Computed values

| Crystal | Space group | Case | Method | Result |
|---|---|---|---|---|
| NbSn3S8 | P3m1, #156 | sulfur-site iodine (I_S) (site 3 of 8), site fraction 1/24 | rVV10 | density of states within about 0.4 eV of the Fermi level 0.333 states/eV per atom |
| GeSi4C4Sn | Cm, #8 | germanium-site aluminum (Al_Ge), site fraction 1/5 | LDA | density of states within about 0.4 eV of the Fermi level 0.096 states/eV per atom |
| YCuAl | P-62m, #189 | - | PBEsol | density of states within about 0.4 eV of the Fermi level 0.550 states/eV per atom |
| Ba2SrMnS4O2 | I4/mmm | - | vdW-DF | density of states within about 0.4 eV of the Fermi level 0.546 states/eV per atom; spin polarisation near the Fermi level 31.05 %; largest spin moment on one atom 1.350 μB |